Task: estimate the r2SCAN result for a neutral W vacancy (site 1 of 3) in Nb3W3Mo in Cm (28-atom cell).
Answer: average nearest-neighbor outward relaxation at the defect site -0.028 Å and displacement d_max of the most displaced host atom 0.090 Å